First-principles data

Within HSE06, perovskite samarium scandate is found to have a magnetization M of 1.00 Bohr magnetons per atom. La2CoNiO5 (space group P-1, No. 2) was studied in r²SCAN, where its magnetization M equals 0.33 Bohr magnetons per atom.